First-principles data

At the DFT (PBE) level, AlBAs2 (No. 115) (remark: doubtful) shows a mean electronic relative permittivity of 11.45 and a long-wavelength refractive index (mean over directions) of 3.384.
At the MACE-MPA-0 (machine-learned potential) level, NiAgCu2 (No. 11) shows a volume of 13.4 Å³ per atom.
At the r2SCAN meta-GGA level, the (001) surface of Sc2AlN3 (C2/m) (5.9 Å film) shows a surface energy of 2.13 J/m².
At the DFT (PBE) level, a substitutional As impurity at the S site (As_{S}) in tetragonal SiS2 (6.25% As) shows a lattice constant a of 5.636 Å, a lattice constant c of 8.821 Å, a mean distance from the doped site to its 2 nearest neighbours of 2.377 Å and a change in volume per atom of 1.046 %.
According to DFT (PBE), YSc2N3 (No. 12) has a lattice constant a of 17.08 Å, a lattice constant b of 3.290 Å and a lattice constant c of 5.715 Å.
At the DFT-LDA level, a 2D sheet of In2PBr (No. 31) (1 layer) shows a cleavage energy of 0.15 J/m².
At the revTPSS level, ordered PbSe0.5Te0.5(11-20) surface (No. 166) (6.7 Å film) (remark: doubtful: it includes the strain energy of another functional's geometry) shows a surface energy of 0.51 J/m².
At the DFT (PBE) level, WGeSi (No. 107) shows a density of states within about 0.2 eV of the Fermi level of 0.193 states/eV per atom and a mean Fermi velocity of 4.647 10⁵ m/s.
According to DFT (PBE), LiGaS2(110) surface (No. 122) (10.0 Å film) has an ionization potential of 6.32 eV.
According to optB88-vdW, WC-type NbN(11-20) surface (8.8 Å film) has a density of states within about 0.2 eV of the Fermi level of 0.572 states/eV per atom.
At the PBE+D3(BJ) level, a 2D sheet of BiSbSeTe2 (No. 160) (1 layer) shows a mean distance to the nearest neighbour of 3.010 Å, a height between the outermost atoms of 7.181 Å and a lattice constant a of 4.218 Å.
At the DFT (PBEsol) level, CoAgCu2 (No. 156) shows a density of states within about 0.4 eV of the Fermi level of 0.730 states/eV per atom, a spin polarisation near the Fermi level of -52.58 % and a largest spin moment on one atom of 1.689 μB.
According to HSE06@PBE, a sheet of Mo2SSe3 (Pmn21) (1 layer) (remark: doubtful) has an electron affinity of 3.59 eV.
According to PET-MAD-S 1.6 (machine-learned potential), ordered HgS0.5Se0.5 (No. 156) has a bulk modulus of 50 GPa.
At the HSE06 hybrid DFT level, a 2D sheet of ordered Hf0.5Zr0.5Se1.25S0.75 (remark: doubtful: it includes the strain energy of another functional's geometry) shows an energy of mixing from HfZrSe4 and HfZrS4 as such sheets of 2.064 meV/atom.
At the PBE+D3(BJ) level, a 2D sheet of ScVAs2Br2 (No. 6) (1 layer) shows a mean distance to the nearest neighbour of 2.502 Å, a height between the outermost atoms of 3.404 Å, a lattice constant a of 3.554 Å and a lattice constant b of 6.336 Å.
According to DFT (PBE), NaMo3Se3(0001) surface (No. 176) (4.5 Å film) has an electron affinity of 4.25 eV.
According to DFT (PBEsol), TaCo2Al (P4/mmm) has an elastic constant C33 of 325.2 GPa, an elastic constant C44 of 125.0 GPa and a Poisson's ratio (Hill average) of 0.303.
At the DFT (PBEsol) level, Zr6CN5 (No. 65) shows a formation energy of -1.82 eV per atom.
At the DFT (PBEsol) level, a substitutional Co impurity at the Pd site (Co_{Pd}) in PdNi2 (No. 164) (25% Co) shows a spin polarisation near the Fermi level of -66.33 %.
According to DFT (PBE), the (010) surface of TiNbSi2 (Immm) (9.1 Å film) has a density of states within about 0.2 eV of the Fermi level of 0.616 states/eV per atom.
According to GFN1-xTB (tight binding), Ge7C (C2/m) has a density of states within about 0.4 eV of the Fermi level of 0.105 states/eV per atom.
According to r2SCAN meta-GGA, face-centered cubic Cd (remark: doubtful) has a density of states within about 0.4 eV of the Fermi level of 0.365 states/eV per atom.
At the DFT-LDA level, ordered In0.2Ga0.4Al0.4As (No. 160) shows an elastic constant C33 of 141.9 GPa and an elastic constant C44 of 34.19 GPa.